Computed values

1. alpha-quartz silica (P3_221), complex formed by C at the O position and C at the O position, charge +1, spin 1/2, about C1 symmetry, nucleus: Si with 2 O at 1.57 Å and 2 C at 1.82 to 1.87 Å, 1.87 Å from the atom with the most spin: PBEsol on HSE06 geometries (remark: this charge is never the stable one) spin density integrated over the atom's Voronoi cell 0.210 electrons
2. beta-Si3N4 (P63/m), Mn on Si's site, charge -2, spin 5/2, about Cs symmetry, nucleus: Si with 4 N at 1.64 to 1.75 Å, 3.1 Å from the atom with the most spin: HSE06 spin density integrated over the atom's Voronoi cell 0.013 electrons, spin-up minus spin-down s occupation in the atom's PAW sphere 0.001 electrons, PAW-sphere p spin population of the atom 0.004 electrons, d-orbital spin population in the atom's PAW sphere 0.004 electrons
3. diamond cubic silicon (Fd-3m), Ta interstitial defect, charge +2, spin 3/2, about Td symmetry, nucleus: Ta with 10 Si at 2.49 to 2.79 Å, part of the defect and with the most spin: HSE06 (remark: sensitive to the k-mesh) spin density integrated over the atom's Voronoi cell 1.140 electrons, spin-up minus spin-down s occupation in the atom's PAW sphere 0.166 electrons, PAW-sphere p spin population of the atom 0.001 electrons, d-orbital spin population in the atom's PAW sphere 0.936 electrons, f-orbital spin population in the atom's PAW sphere -0.001 electrons
4. 4H-silicon carbide (P6_3mc), complex formed by Al at the Si position and a missing C atom, 4H polytype, charge -2, spin 1/2, on the hexagonal site of Si and the quasi-cubic site of C, about Cs symmetry, nucleus: Si with 3 C at 1.90 to 1.94 Å, with the most spin, mean of 2 alike: HSE06 spin density integrated over the atom's Voronoi cell 0.244 electrons, spin-up minus spin-down s occupation in the atom's PAW sphere 0.038 electrons, PAW-sphere p spin population of the atom 0.088 electrons, d-orbital spin population in the atom's PAW sphere 0.004 electrons
5. monoclinic HfO2 (P21/c), interstitial O next to interstitial O, charge +1, spin 1/2, about C1 symmetry, nucleus: Hf with 8 O at 2.04 to 2.82 Å, 2.82 Å from the atom with the most spin: PBEsol on HSE06 geometries spin density integrated over the atom's Voronoi cell 0.003 electrons
6. InGaZnO4 (P2/m), Zn on Ga's site, Ga and Zn ordered in rows, charge +1, spin 1, about Cs symmetry, nucleus: Zn with 4 O at 1.94 to 1.99 Å, 2.47 Å from the atom with the most spin, mean of 2 alike: HSE06 spin density integrated over the atom's Voronoi cell 0.014 electrons, spin-up minus spin-down s occupation in the atom's PAW sphere -0.006 electrons, PAW-sphere p spin population of the atom -0.007 electrons, d-orbital spin population in the atom's PAW sphere 0.028 electrons
7. zinc-blende gallium arsenide (F-43m), missing Ga atom, charge -2, spin 1/2, about C3v symmetry, nucleus: Ga with 4 As at 2.43 to 2.48 Å, 4.61 Å from the atom with the most spin, mean of 6 alike: HSE06 (remark: sensitive to the k-mesh) spin density integrated over the atom's Voronoi cell 0.000 electrons
8. carbon (C) (Fd-3m), substitutional Cu impurity, charge +1, spin 1, about C3v symmetry, nucleus: Cu with 7 C at 1.79 to 2.48 Å, part of the defect and with the most spin: HSE06 spin density integrated over the atom's Voronoi cell 0.395 electrons, spin-up minus spin-down s occupation in the atom's PAW sphere -0.002 electrons, PAW-sphere p spin population of the atom 0.155 electrons, d-orbital spin population in the atom's PAW sphere 0.199 electrons
9. Si2N2O (Cmc21), N on O's site, charge 0, spin 1/2, about Cs symmetry, nucleus: Si with 4 N at 1.70 to 1.72 Å, 1.7 Å from the atom with the most spin, mean of 2 alike: r2SCAN on HSE06 geometries spin density integrated over the atom's Voronoi cell -0.002 electrons
10. rutile tin dioxide (P4_2/mnm), Al at the Sn position, charge 0, spin 1/2, about C2v symmetry, nucleus: Sn with 6 O at 2.06 to 2.09 Å, 4.86 Å from the atom with the most spin, mean of 4 alike: DD-PBE0 on HSE06 geometries spin density integrated over the atom's Voronoi cell 0.000 electrons
11. alpha-alumina (R-3c), C at the O position, charge 0, spin 1, about C2 symmetry, nucleus: Al with 5 O at 1.83 to 2.06 Å and 1 C at 2.09 Å, 2.09 Å from the atom with the most spin, mean of 2 alike: DD-PBE0 on HSE06 geometries spin density integrated over the atom's Voronoi cell 0.064 electrons
12. HfSiO4 (I41/amd), N on O's site, charge 0, spin 1/2, about Cs symmetry, nucleus: Si with 3 O at 1.62 Å and 1 N at 1.71 Å, 1.71 Å from the atom with the most spin: DD-PBE0 on HSE06 geometries spin density integrated over the atom's Voronoi cell 0.015 electrons
13. ordered Hf0.5Zr0.5O2 (Pc), complex formed by C at the O position and a missing O atom, polar orthorhombic phase, Hf and Zr in alternate (001) planes, charge +1, spin 1/2, on the O site with 2 Hf and 2 Zr at a mean 2.19 Å and the O site with 2 Hf and 2 Zr at a mean 2.19 Å, about C1 symmetry, nucleus: Hf with 7 O at 2.03 to 2.26 Å, 4.45 Å from the atom with the most spin: PBEsol on HSE06 geometries (remark: this charge is never the stable one) spin density integrated over the atom's Voronoi cell 0.008 electrons
14. cubic Y2O3 (Ia-3), interstitial H, charge 0, spin 1/2, about C3 symmetry, nucleus: Y with 6 O at 2.25 to 2.32 Å, 4.14 Å from the atom with the most spin, mean of 3 alike: DD-PBE0 on HSE06 geometries (remark: this charge is never the stable one) spin density integrated over the atom's Voronoi cell 0.000 electrons
15. zinc-blende Si0.5Ge0.5, germanium–silicon divacancy, an ordered alloy, charge -1, spin 1/2, about C1 symmetry, nucleus: Si with 3 Ge at 2.40 to 2.51 Å, 5.75 Å from the atom with the most spin: r2SCAN on HSE06 geometries (remark: the ground state is unsure; sensitive to the k-mesh) spin density integrated over the atom's Voronoi cell -0.038 electrons